Q: What does DFT (PBE) give for hafnium tungsten nitride (HfW3N4) (Cmmm)?
A: The DOS near EF (about ±0.2 eV) is 0.475 states/eV per atom.

Task: estimate the DFT (PBE) result for scandium lutetium titanium oxide (ScLuTi2O6) (P-3m1) (+0.8% equibiaxial strain in (10-10)).
Answer: DOS near EF (about ±0.2 eV) 0.463 states/eV per atom, spin polarisation of the electronic states near the Fermi level 58.43 %, maximum local spin moment 0.459 Bohr magnetons, strain energy 1.251 meV atom⁻¹ and mean biaxial stress (tension positive) 2.216 GPa

Task: estimate the LAK result for intermetallic LiPdGa2 (Fm-3m) (keeping the LiPdAl2 lattice).
Answer: DOS near EF (about ±0.2 eV) 0.214 states/eV per atom and average Fermi velocity 11.06 10⁵ m/s

Q: What does DFT (r2SCAN) give for HfSi (hafnium monosilicide) (Cmmm)?
A: The DOS near EF (about ±0.2 eV) is 0.423 states/eV per atom and the average Fermi velocity is 5.420 10⁵ m/s.

Q: What does DFT-LDA give for titanium tantalum vanadium silicide (Ti2TaVSi4) (Pmmm)?
A: The DOS near EF (about ±0.2 eV) is 0.555 states/eV per atom.

Task: estimate the DFT (r2SCAN) result for IrCoAl2 (P4/mmm).
Answer: DOS near EF (about ±0.2 eV) 0.201 states/eV per atom, average Fermi velocity 6.731 10⁵ m/s, spin polarisation of the electronic states near the Fermi level 38.48 % and maximum local spin moment 0.611 Bohr magnetons

Q: What does r2SCAN+rVV10 give for Re2SSeTe2 (P3m1)?
A: The DOS near EF (about ±0.2 eV) is 0.832 states/eV per atom.

Task: estimate the rev-vdW-DF2 result for TaSnS2Te2 (P-6m2).
Answer: DOS near EF (about ±0.2 eV) 0.567 states/eV per atom

Q: What does DFT (PBEsol) give for OsBC (P6_3mc)?
A: The DOS near EF (about ±0.2 eV) is 0.489 states/eV per atom.

Task: estimate the DFT (r2SCAN) result for Nb (niobium metal).
Answer: DOS near EF (about ±0.2 eV) 1.403 states/eV per atom and average Fermi velocity 6.040 10⁵ m/s

Q: What does DFT (PBE) give for zirconium molybdenum nitride (ZrMoN2) (P-6m2)?
A: The DOS near EF (about ±0.2 eV) is 0.507 states/eV per atom and the average Fermi velocity is 2.678 10⁵ m/s.

Q: What does DFT-LDA give for titanium platinum nickel silicide (TiPtNi2Si4) (Pm)?
A: The DOS near EF (about ±0.2 eV) is 0.447 states/eV per atom.